DFT results

HSE06 hybrid DFT run on Ba2MgPd4In3 (space group No. 115), neutral vacancy on the Pd sublattice (site 1 of 3), 30-site supercell finished: density of states within about 0.4 eV of the Fermi level = 0.465 states/eV per atom
r2SCAN meta-GGA run on Ti3FeIr2 (space group No. 123), (101) face, film thickness 14.0 Å finished: calculated band gap = 0.00 eV
DFT (PBEsol) run on V4Rh (space group No. 12), (001) face, film thickness 15.7 Å finished: surface energy = 3.14 J/m²
DFT-LDA run on AuBi2As (space group R3m) (remark: doubtful: it includes the strain energy of another functional's geometry) finished: energy of formation = 0.06 eV per atom